Calculated properties

Compound; Symmetry; System; Method; Remark; Phonon thermal conductivity (κph) [W m⁻¹ K⁻¹]; κL (isotopically pure) [W m⁻¹ K⁻¹]; Lattice thermal conductivity including grain-boundary scattering (100 nm grains) [W m⁻¹ K⁻¹]; Thermal diffusivity of the lattice [mm²/s]; CV per unit volume [MJ/(m³ K)]; Mode-heat-capacity-weighted average anharmonic linewidth as a percentage of frequency
hexagonal TaRu3; P-6m2, no. 187; 600 K; r²SCAN; "metallic, and in good metals electrons carry most of the heat; by r2SCAN, their part is 32 W/(m K) at 300 K; the lattice part leaves out scattering by electrons, so may be too high"; 6.2; 6.4; 5.4; 2.2; 2.79; 1.7